First-principles data

- Ta(GeH3)Cl3⁻ + Cl dissociation channel of electron attachment to an isolated Ta(GeH3)Cl4 molecule: B2GP-PLYP-D3(BJ)//ωB97X-D3(BJ) (remark: not checked against measurements) thermochemical reaction threshold ΔE(0 K) 2.02 eV
- freestanding (100)-oriented HfO2 thin film 6 cation layers thick, cut from the ferroelectric orthorhombic Pca2_1 phase, polarization along c, H2O adsorbed on both sides, 2 per side per 25 Å² surface cell: PBEsol on r2SCAN+rVV10 geometries (remark: the same calculation in r2SCAN+rVV10 missed its lab check) surface energy per unit area (mean of both faces, relative to the crystal and free H2O at 0 K) -0.17 J/m2, integral adsorption energy per H2O, starting from the uncovered film (negative for exothermic uptake) -1.426 eV
- amorphous InGaZnO4 (cooled at 3 K/ps), In atom (bonded to 6 O; 2.68 Å from the defect) at interstitial H (charge +1; as a hydroxyl; nearest metals Ga at 2.5 Å, Ga at 2.5 Å, In at 2.7 Å, In at 2.7 Å and In at 3.0 Å): DFT-r2SCAN (remark: such values missed their lab check, which had only other elements; a learned potential made the glass; the sign means little, as η is near 1) QCC C_Q for In-115 248 MHz, η_Q 0.95
- magnesium aluminum oxide (Fd-3m), (311) cleavage, spinel structure, a cut that shares one atomic plane's atoms between the two sides, with O outermost on both sides: DFT-r2SCAN (remark: this cut was chosen for its relaxed work, and a flat one may break fewer bonds) unrelaxed E_sep (opening δ = 0.15 Å) 0.199 J/m2, unrelaxed E_sep (opening δ = 0.3 Å) 0.651 J/m2, unrelaxed E_sep (opening δ = 0.45 Å) 1.210 J/m2, unrelaxed E_sep (opening δ = 0.51 Å) 1.443 J/m2, unrelaxed E_sep (opening δ = 0.6 Å) 1.792 J/m2, unrelaxed E_sep (opening δ = 0.8 Å) 2.529 J/m2
- a free-standing (-111) film of 6 cation layers cut from monoclinic (P21/c) ZrO2, bare, doped with 2 Y for Zr and 1 O vacancy per 44 Å² cell, dopants in the outermost cation layer: r2SCAN+rVV10 (remark: this method missed its lab check) ΔE_seg of Y from the middle of the slab (favorable if < 0) -1.004 eV per Y
- BeO (P63mc), I2 stacking fault on (0001), under 2% compressive biaxial strain in the plane: LDA on r2SCAN geometries change in electron potential energy across the fault in the direction of the cation face -0.213 eV
- the gas-phase reaction TiI4 + NH3 → TiI3(NH2) + HI: transition-state theory on ωB97M-V//PBE0-D3(BJ) (remark: not checked against measurements; the barrier from the reactants' complex may be much higher) log10 of the pseudo-first-order rate coefficient (s⁻¹) at 200 °C under 100 Pa of the co-reactant -3.8, log10 of the pseudo-first-order rate coefficient (s⁻¹) at 300 °C under 100 Pa of the co-reactant -2.4, log10 of the pseudo-first-order rate coefficient (s⁻¹) at 400 °C under 100 Pa of the co-reactant -1.5
- Σ21 (111) twist grain boundary in fluorite NiSi2: DFT-r2SCAN radius of the largest interstitial hole, to the nearest nucleus 2.33 Å
- interstitial hydrogen in amorphous indium gallium zinc oxide (In:Ga:Zn = 3:2:1), averaged over samples, Fermi level at E_C, chemical potential from ½H2: DD-PBE0 (remark: a learned potential made the glass; the activation energy is too high, to judge by measurements) combined formation (lowest) and long-range migration energy, E_f + E_b, in the +1 charge state 0.48 eV
- gaseous MoCpH(CO)⁻, doublet, anion of: carbonyl(cyclopentadienyl)hydridomolybdenum: B2GP-PLYP-D3(BJ)//ωB97X-D3(BJ) (remark: a ground state's spin is unsure) ΔE_el(doublet → quartet) 0.37 eV
- amorphous Al2O3 surface bearing 7.2 OH groups per nm², phenylphosphonic acid adsorbed, cell footprint 1.11 nm²: r2SCAN+rVV10 (remark: includes a surface proton's move; one patch of a glass that a learned potential made; the slab has a lower form) minimum interatomic distance between O of the adsorbed molecule and Al of the substrate surface 1.84 Å, minimum interatomic distance between H of the adsorbed molecule and O of the substrate surface 1.29 Å, Δd_max(O–H)/d_0 upon adsorption 18 %, q_Bader of the adsorbed molecule -0.15 e
- Ga–Sb bond cleavage in Ga(OH)2(H2O)-SbH2 (a cluster model of GaSb) by H3PO4 in aqueous solution, plus 3 explicit H2O, etchant conc. 1 M, route beginning with attachment of the incoming group to the metal: ωB97M-V/SMD//B3LYP-D4 (remark: this method missed its lab check; includes the metal's uptake of water; the metal may hold too few waters) relative Gibbs energy of the post-reaction complex (25 °C, separated reactants as zero) -15.1 kJ/mol
- the reaction Ta(C2H5)(CH3)3Cl* + H* → Ta(CH3)3Cl* + C2H6* on Al-terminated Al3Ta(110): harmonic transition-state theory on r2SCAN+rVV10//rev-vdW-DF2 (remark: the same calculation in rev-vdW-DF2 missed its lab check on barriers; only an estimate, as no saddle converged) common logarithm of the rate constant of the back reaction in s⁻¹ per site, at 300 °C and unit coverages -7.1
- amorphous SiO2 with 4.1 OH per nm², reaction O-H* + MoCl5 → O-MoCl4* + HCl at a full inhibitor layer of (3-aminopropyl)triethoxysilane (bound by APTES + H* → SiC7H18NO2* + C2H6O; 1.4 per nm²), 1.45 nm² cell, gas at 10 Pa: transition-state theory on rev-vdW-DF2//r2SCAN+rVV10 (remark: not checked against measurements; an unconfirmed saddle; one patch of a glass that a learned potential made; the separated products may be too high; the slab has a lower form; with estimated vibrations) log₁₀ of the net reaction rate per surface site (s⁻¹) at 250 °C, side reactions ignored -4.6, log₁₀ of the net reaction rate per surface site (s⁻¹) at 400 °C, side reactions ignored -3.9, log₁₀ of the net reaction rate per surface site (s⁻¹) at 550 °C, side reactions ignored -3.4
- Lu-Co-Ga compound Lu2CoGa8 (P4/mmm), DFT-r2SCAN optimised crystal structure: LAK ballistic-limit conductance per cross-sectional area, current crossing the (001) plane 0.317 ×10¹⁵ S/m², ballistic-limit conductance per cross-sectional area, current crossing the (100) plane 0.567 ×10¹⁵ S/m², ballistic-limit conductance per cross-sectional area, current crossing the (110) plane 0.593 ×10¹⁵ S/m², ballistic-limit conductance per cross-sectional area, current crossing the (101) plane 0.548 ×10¹⁵ S/m², ballistic-limit conductance per cross-sectional area, current crossing the (111) plane 0.580 ×10¹⁵ S/m²
- the reactant complex of the gas-phase ligand exchange MoO2I2 + AlCl3 → MoO2ClI + AlCl2I, singlet: PBE0-D3(BJ)//ωB97X-D3(BJ) (remark: not checked against measurements) enthalpy change from the free reactants at 298 K -100.2 kJ/mol